Relaxed structures from a DFT study of an adlayer of CO on Co/Si-terminated CoSi(100)

They can include metastable forms and reference structures, such as a clean host or a free molecule. Learned potentials proposed many of the starting structures, and made any amorphous part.

A slab (CCo48OSi48), relaxed in rev-vdW-DF2 with the first 48 atoms held:
98
Lattice="12.4992 0 0 -3.1248 9.3744 0 0 0 25" pbc="T T F"
Co 0 2.219 6
Co 6.25 2.219 6
Co 3.125 5.344 6
Co 9.374 5.344 6
Co 0 8.469 6
Co 6.25 8.469 6
Si 0.983 0 6.055
Si 7.232 0 6.055
Si 4.107 3.125 6.055
Si 10.357 3.125 6.055
Si 0.983 6.25 6.055
Si 7.232 6.25 6.055
Si 4.687 0.58 6.874
Si 10.937 0.58 6.874
Co 2.468 1.562 6.929
Co 8.718 1.562 6.929
Si 1.562 3.704 6.874
Si 7.812 3.704 6.874
Co -0.657 4.687 6.929
Co 5.593 4.687 6.929
Si -1.562 6.829 6.874
Si 4.687 6.829 6.874
Co 2.468 7.812 6.929
Co 8.718 7.812 6.929
Co 4.687 2.468 8.21
Co 10.937 2.468 8.21
Co 1.562 5.593 8.21
Co 7.812 5.593 8.21
Co -1.562 8.718 8.21
Co 4.687 8.718 8.21
Si 0.58 1.562 8.264
Si 6.829 1.562 8.264
Si 3.704 4.687 8.264
Si 9.954 4.687 8.264
Si 0.58 7.812 8.264
Si 6.829 7.812 8.264
Co 5.344 0 9.139
Co 11.594 0 9.139
Si 3.125 0.983 9.084
Si 9.374 0.983 9.084
Co 2.219 3.125 9.139
Co 8.469 3.125 9.139
Si 0 4.107 9.084
Si 6.25 4.107 9.084
Co -0.906 6.25 9.139
Co 5.344 6.25 9.139
Si 3.125 7.232 9.084
Si 9.374 7.232 9.084
Co 0.013 2.217 10.427
Co 6.262 2.23 10.432
Co 3.134 5.339 10.421
Co 9.389 5.339 10.424
Co 0.011 8.465 10.428
Co 6.265 8.467 10.421
Si 0.983 -0.001 10.493
Si 7.235 0 10.485
Si 4.109 3.129 10.501
Si 10.36 3.123 10.494
Si 0.983 6.243 10.494
Si 7.234 6.254 10.489
Si 4.692 0.571 11.306
Si 10.944 0.568 11.304
Co 2.486 1.536 11.313
Co 8.735 1.531 11.311
Si 1.572 3.696 11.305
Si 7.829 3.691 11.301
Co -0.633 4.662 11.316
Si -1.558 6.817 11.305
Si 4.7 6.822 11.301
Co 2.479 7.789 11.3
Co 8.735 7.786 11.307
Co 5.593 4.693 11.353
Co 4.737 2.484 12.621
Co 10.981 2.486 12.611
Co 1.624 5.619 12.625
Co 7.862 5.606 12.595
Co -1.52 8.738 12.609
Co 4.727 8.713 12.595
Si 0.606 1.543 12.847
Si 6.868 1.524 12.844
Si 9.984 4.668 12.844
Si 0.6 7.798 12.834
Si 3.735 4.655 12.858
Si 6.858 7.78 12.85
Co 2.211 3.071 13.408
Co 8.469 3.063 13.406
Co -0.914 6.196 13.411
Si 3.199 7.201 13.443
Co 2.214 9.315 13.418
Co 8.454 9.319 13.407
Si 3.219 0.943 13.475
Si 9.469 0.93 13.47
Si 6.368 4.035 13.469
Si 0.1 4.069 13.475
Co 5.378 6.141 13.55
Si 9.466 7.195 13.472
C 5.443 6.25 15.297
O 5.497 6.342 16.448

A slab (CCo48OSi48), relaxed in rev-vdW-DF2 with the first 48 atoms held:
98
Lattice="12.4992 0 0 -3.1248 9.3744 0 0 0 25" pbc="T T F"
Co 0 2.219 6
Co 6.25 2.219 6
Co 3.125 5.344 6
Co 9.374 5.344 6
Co 0 8.469 6
Co 6.25 8.469 6
Si 0.983 0 6.055
Si 7.232 0 6.055
Si 4.107 3.125 6.055
Si 10.357 3.125 6.055
Si 0.983 6.25 6.055
Si 7.232 6.25 6.055
Si 4.687 0.58 6.874
Si 10.937 0.58 6.874
Co 2.468 1.562 6.929
Co 8.718 1.562 6.929
Si 1.562 3.704 6.874
Si 7.812 3.704 6.874
Co -0.657 4.687 6.929
Co 5.593 4.687 6.929
Si -1.562 6.829 6.874
Si 4.687 6.829 6.874
Co 2.468 7.812 6.929
Co 8.718 7.812 6.929
Co 4.687 2.468 8.21
Co 10.937 2.468 8.21
Co 1.562 5.593 8.21
Co 7.812 5.593 8.21
Co -1.562 8.718 8.21
Co 4.687 8.718 8.21
Si 0.58 1.562 8.264
Si 6.829 1.562 8.264
Si 3.704 4.687 8.264
Si 9.954 4.687 8.264
Si 0.58 7.812 8.264
Si 6.829 7.812 8.264
Co 5.344 0 9.139
Co 11.594 0 9.139
Si 3.125 0.983 9.084
Si 9.374 0.983 9.084
Co 2.219 3.125 9.139
Co 8.469 3.125 9.139
Si 0 4.107 9.084
Si 6.25 4.107 9.084
Co -0.906 6.25 9.139
Co 5.344 6.25 9.139
Si 3.125 7.232 9.084
Si 9.374 7.232 9.084
Co 0.015 2.217 10.421
Co 6.261 2.215 10.428
Co 3.137 5.342 10.427
Co 9.387 5.354 10.432
Co 0.014 8.463 10.424
Co 6.259 8.463 10.421
Si 0.984 0.004 10.49
Si 4.107 3.124 10.493
Si 10.36 3.125 10.485
Si 0.986 6.248 10.494
Si 7.234 6.253 10.5
Si 4.107 9.368 10.494
Si 4.692 0.568 11.305
Si 10.949 0.573 11.301
Co 2.485 1.536 11.308
Co 8.728 1.539 11.299
Si 1.569 3.692 11.304
Si 7.817 3.696 11.306
Co -0.64 4.655 11.311
Co 5.61 4.661 11.313
Si -1.546 6.816 11.301
Si 4.696 6.82 11.305
Co 2.492 7.786 11.316
Co 8.718 7.817 11.353
Co 4.729 2.488 12.609
Co 10.977 2.462 12.596
Co 1.606 5.611 12.611
Co 7.862 5.609 12.621
Co -1.514 8.73 12.596
Co 4.747 8.743 12.625
Si 6.849 1.548 12.834
Si 9.992 4.649 12.844
Si 3.73 4.667 12.847
Si 0.609 7.793 12.844
Si 0.607 1.529 12.854
Si 6.858 7.779 12.856
Si 9.447 0.951 13.442
Co 2.204 3.069 13.408
Co 8.463 3.065 13.418
Co -0.906 6.188 13.406
Co 5.335 6.196 13.408
Co 2.211 9.321 13.411
Si 3.215 0.945 13.473
Si 0.095 4.055 13.47
Si 6.343 4.067 13.475
Si 3.224 7.193 13.475
Si 9.492 7.159 13.469
Co 8.499 9.263 13.55
C 8.539 9.357 15.299
O 11.692 0.06 16.453

A slab (C6Co48O6Si48), relaxed in rev-vdW-DF2 with the first 48 atoms held:
108
Lattice="12.4992 0 0 -3.1248 9.3744 0 0 0 25" pbc="T T F"
Co 0 2.219 6
Co 6.25 2.219 6
Co 3.125 5.344 6
Co 9.374 5.344 6
Co 0 8.469 6
Co 6.25 8.469 6
Si 0.983 0 6.055
Si 7.232 0 6.055
Si 4.107 3.125 6.055
Si 10.357 3.125 6.055
Si 0.983 6.25 6.055
Si 7.232 6.25 6.055
Si 4.687 0.58 6.874
Si 10.937 0.58 6.874
Co 2.468 1.562 6.929
Co 8.718 1.562 6.929
Si 1.562 3.704 6.874
Si 7.812 3.704 6.874
Co -0.657 4.687 6.929
Co 5.593 4.687 6.929
Si -1.562 6.829 6.874
Si 4.687 6.829 6.874
Co 2.468 7.812 6.929
Co 8.718 7.812 6.929
Co 4.687 2.468 8.21
Co 10.937 2.468 8.21
Co 1.562 5.593 8.21
Co 7.812 5.593 8.21
Co -1.562 8.718 8.21
Co 4.687 8.718 8.21
Si 0.58 1.562 8.264
Si 6.829 1.562 8.264
Si 3.704 4.687 8.264
Si 9.954 4.687 8.264
Si 0.58 7.812 8.264
Si 6.829 7.812 8.264
Co 5.344 0 9.139
Co 11.594 0 9.139
Si 3.125 0.983 9.084
Si 9.374 0.983 9.084
Co 2.219 3.125 9.139
Co 8.469 3.125 9.139
Si 0 4.107 9.084
Si 6.25 4.107 9.084
Co -0.906 6.25 9.139
Co 5.344 6.25 9.139
Si 3.125 7.232 9.084
Si 9.374 7.232 9.084
Co 0.012 2.22 10.421
Co 6.262 2.22 10.42
Co 3.137 5.345 10.42
Co 9.387 5.345 10.42
Co 0.012 8.47 10.42
Co 6.262 8.47 10.42
Si 0.987 0.006 10.492
Si 7.237 0.005 10.492
Si 4.112 3.13 10.492
Si 10.361 3.13 10.493
Si 0.987 6.255 10.492
Si 7.237 6.255 10.492
Si 4.701 0.566 11.293
Si 10.951 0.566 11.293
Co 2.462 1.567 11.347
Co 8.711 1.567 11.347
Si 1.576 3.691 11.293
Si 7.826 3.691 11.293
Co -0.663 4.692 11.347
Co 5.587 4.692 11.346
Si -1.548 6.816 11.292
Si 4.701 6.816 11.293
Co 2.462 7.817 11.347
Co 8.711 7.816 11.347
Co 4.728 2.434 12.602
Co 10.977 2.434 12.603
Co 1.603 5.559 12.602
Co 7.853 5.558 12.602
Co -1.522 8.684 12.602
Co 4.728 8.683 12.603
Si 0.596 1.486 12.876
Si 6.845 1.486 12.875
Si 3.72 4.612 12.874
Si 9.97 4.611 12.877
Si 0.596 7.737 12.875
Si 6.845 7.736 12.876
Si 3.196 0.875 13.43
Si 9.446 0.874 13.43
Si 0.071 3.999 13.43
Si 6.321 3.998 13.429
Si 3.196 7.124 13.43
Si 9.446 7.123 13.429
Co 2.234 2.987 13.569
Co 8.483 2.985 13.57
Co -0.89 6.111 13.569
Co 5.359 6.11 13.57
Co 2.234 9.237 13.57
Co 8.484 9.234 13.57
C 5.491 0.029 15.313
C 11.739 0.015 15.314
C 8.607 3.145 15.315
C 2.367 3.151 15.313
C -0.759 6.279 15.312
C 5.489 6.265 15.315
O 11.838 0.136 16.458
O 5.59 0.162 16.455
O 2.468 3.283 16.455
O 8.698 3.271 16.458
O -0.659 6.413 16.454
O 5.588 6.385 16.458

A slab (C6Co48O6Si48), relaxed in rev-vdW-DF2 with the first 48 atoms held:
108
Lattice="12.4992 0 0 -3.1248 9.3744 0 0 0 25" pbc="T T F"
Co 0 2.219 6
Co 6.25 2.219 6
Co 3.125 5.344 6
Co 9.374 5.344 6
Co 0 8.469 6
Co 6.25 8.469 6
Si 0.983 0 6.055
Si 7.232 0 6.055
Si 4.107 3.125 6.055
Si 10.357 3.125 6.055
Si 0.983 6.25 6.055
Si 7.232 6.25 6.055
Si 4.687 0.58 6.874
Si 10.937 0.58 6.874
Co 2.468 1.562 6.929
Co 8.718 1.562 6.929
Si 1.562 3.704 6.874
Si 7.812 3.704 6.874
Co -0.657 4.687 6.929
Co 5.593 4.687 6.929
Si -1.562 6.829 6.874
Si 4.687 6.829 6.874
Co 2.468 7.812 6.929
Co 8.718 7.812 6.929
Co 4.687 2.468 8.21
Co 10.937 2.468 8.21
Co 1.562 5.593 8.21
Co 7.812 5.593 8.21
Co -1.562 8.718 8.21
Co 4.687 8.718 8.21
Si 0.58 1.562 8.264
Si 6.829 1.562 8.264
Si 3.704 4.687 8.264
Si 9.954 4.687 8.264
Si 0.58 7.812 8.264
Si 6.829 7.812 8.264
Co 5.344 0 9.139
Co 11.594 0 9.139
Si 3.125 0.983 9.084
Si 9.374 0.983 9.084
Co 2.219 3.125 9.139
Co 8.469 3.125 9.139
Si 0 4.107 9.084
Si 6.25 4.107 9.084
Co -0.906 6.25 9.139
Co 5.344 6.25 9.139
Si 3.125 7.232 9.084
Si 9.374 7.232 9.084
Co 0.013 2.221 10.421
Co 6.263 2.221 10.42
Co 3.138 5.346 10.42
Co 9.388 5.345 10.421
Co 0.013 8.47 10.421
Co 6.263 8.47 10.421
Si 0.988 0.007 10.492
Si 7.237 0.006 10.491
Si 4.112 3.131 10.492
Si 10.362 3.131 10.493
Si 0.988 6.255 10.492
Si 7.238 6.255 10.492
Si 4.701 0.568 11.293
Si 10.953 0.567 11.293
Co 2.462 1.569 11.348
Co 8.713 1.568 11.346
Si 1.576 3.692 11.293
Si 7.827 3.691 11.293
Co -0.662 4.693 11.348
Co 5.587 4.693 11.346
Si -1.547 6.817 11.292
Si 4.701 6.817 11.292
Co 2.463 7.818 11.346
Co 8.713 7.816 11.346
Co 4.729 2.436 12.602
Co 10.979 2.434 12.604
Co 1.605 5.561 12.601
Co 7.855 5.559 12.602
Co -1.521 8.686 12.602
Co 4.729 8.686 12.601
Si 0.597 1.488 12.881
Si 6.846 1.489 12.872
Si 3.722 4.615 12.873
Si 9.973 4.612 12.88
Si 0.598 7.74 12.871
Si 6.846 7.738 12.869
Si 3.197 0.878 13.431
Si 9.447 0.875 13.429
Si 0.073 4.002 13.432
Si 6.321 4.002 13.431
Si 3.198 7.127 13.431
Si 9.45 7.123 13.428
Co 2.237 2.991 13.569
Co 8.483 2.987 13.57
Co -0.885 6.116 13.568
Co 5.362 6.116 13.568
Co 2.236 9.24 13.569
Co 8.484 9.232 13.57
C 5.505 0.045 15.31
C 8.605 3.139 15.315
C 2.385 3.178 15.309
C -0.724 6.313 15.306
C 5.514 6.305 15.308
C 8.597 9.364 15.318
O 5.616 0.19 16.45
O 2.499 3.33 16.448
O -0.596 6.474 16.442
O 5.633 6.459 16.445
O 11.804 0.09 16.465
O 8.694 3.259 16.459

A slab (C6Co48O6Si48), relaxed in rev-vdW-DF2 with the first 48 atoms held:
108
Lattice="12.4992 0 0 -3.1248 9.3744 0 0 0 25" pbc="T T F"
Co 0 2.219 6
Co 6.25 2.219 6
Co 3.125 5.344 6
Co 9.374 5.344 6
Co 0 8.469 6
Co 6.25 8.469 6
Si 0.983 0 6.055
Si 7.232 0 6.055
Si 4.107 3.125 6.055
Si 10.357 3.125 6.055
Si 0.983 6.25 6.055
Si 7.232 6.25 6.055
Si 4.687 0.58 6.874
Si 10.937 0.58 6.874
Co 2.468 1.562 6.929
Co 8.718 1.562 6.929
Si 1.562 3.704 6.874
Si 7.812 3.704 6.874
Co -0.657 4.687 6.929
Co 5.593 4.687 6.929
Si -1.562 6.829 6.874
Si 4.687 6.829 6.874
Co 2.468 7.812 6.929
Co 8.718 7.812 6.929
Co 4.687 2.468 8.21
Co 10.937 2.468 8.21
Co 1.562 5.593 8.21
Co 7.812 5.593 8.21
Co -1.562 8.718 8.21
Co 4.687 8.718 8.21
Si 0.58 1.562 8.264
Si 6.829 1.562 8.264
Si 3.704 4.687 8.264
Si 9.954 4.687 8.264
Si 0.58 7.812 8.264
Si 6.829 7.812 8.264
Co 5.344 0 9.139
Co 11.594 0 9.139
Si 3.125 0.983 9.084
Si 9.374 0.983 9.084
Co 2.219 3.125 9.139
Co 8.469 3.125 9.139
Si 0 4.107 9.084
Si 6.25 4.107 9.084
Co -0.906 6.25 9.139
Co 5.344 6.25 9.139
Si 3.125 7.232 9.084
Si 9.374 7.232 9.084
Co 0.012 2.22 10.421
Co 6.262 2.22 10.42
Co 3.137 5.345 10.421
Co 9.387 5.345 10.42
Co 0.013 8.47 10.421
Co 6.262 8.47 10.421
Si 0.987 0.005 10.492
Si 7.237 0.006 10.492
Si 4.112 3.13 10.492
Si 10.361 3.13 10.492
Si 0.987 6.255 10.492
Si 7.237 6.255 10.492
Si 4.701 0.566 11.293
Si 10.951 0.566 11.293
Co 2.462 1.567 11.346
Co 8.711 1.568 11.347
Si 1.576 3.691 11.293
Si 7.826 3.691 11.293
Co -0.663 4.692 11.347
Co 5.586 4.692 11.347
Si -1.548 6.816 11.293
Si 4.701 6.816 11.293
Co 2.461 7.817 11.347
Co 8.712 7.817 11.346
Co 4.728 2.434 12.603
Co 10.977 2.435 12.603
Co 1.603 5.56 12.602
Co 7.853 5.559 12.602
Co -1.522 8.684 12.603
Co 4.728 8.685 12.602
Si 0.595 1.487 12.876
Si 6.845 1.487 12.876
Si 3.72 4.612 12.875
Si 9.97 4.612 12.874
Si 0.595 7.736 12.876
Si 6.845 7.736 12.874
Si 3.196 0.874 13.429
Si 9.445 0.876 13.43
Si 0.072 4 13.429
Si 6.32 4 13.43
Si 3.196 7.125 13.43
Si 9.445 7.124 13.429
Co 2.234 2.986 13.569
Co 8.483 2.988 13.57
Co -0.891 6.111 13.569
Co 5.359 6.112 13.57
Co 2.234 9.236 13.57
Co 8.483 9.235 13.569
C 5.485 0.023 15.315
C 11.733 0.017 15.314
C 2.363 3.147 15.313
C 8.613 3.155 15.313
C -0.765 6.272 15.314
C 5.488 6.277 15.313
O 11.824 0.14 16.458
O 5.58 0.152 16.458
O 2.458 3.275 16.456
O 8.711 3.29 16.455
O -0.672 6.4 16.457
O 5.584 6.408 16.456
